* Al2MnCu in P4/mmm, (110) surface, 8.0 Å film: DFT (PBEsol) theoretical band gap 0.00 eV
* hexagonal gallium monosulfide, two-dimensional (2D) nanosheet, 1 layer: DFT-LDA energy of cleavage 0.14 J/m^2
* CuPt-ordered InGaSb2 in R3m, (11-20) surface, 4.4 Å film: DFT (PBEsol) VBM depth below vacuum 4.71 eV
* orthorhombic magnesium silicon nitride in Pna21, no. 33: DFT (PBEsol) theoretical band gap 3.88 eV; vs measured: band gap = 5.6 eV (X-ray emission and absorption)
* CoCu2 in I4/mmm, (100) surface, 6.1 Å film: DFT (PBEsol) density of states within about 0.2 eV of the Fermi energy 0.866 states/eV per atom, spin polarization near the Fermi level -61.29 %, largest local magnetic moment (spin contribution) 1.725 μ_B
* trigonal EuIn2Bi2 in P-3m1, no. 164: DFT (PBEsol) V/N 31.7 Å³/atom
* monoclinic W2MoS4Se2 in Cm, no. 8: MACE-MPA-0+D3(BJ) (machine-learned potential) E_f -0.84 eV per atom
* (001) monoclinic hafnium(IV) selenide surface in P21/c, no. 14, 9.7 Å film: DFT (PBE) VBM depth below vacuum 5.24 eV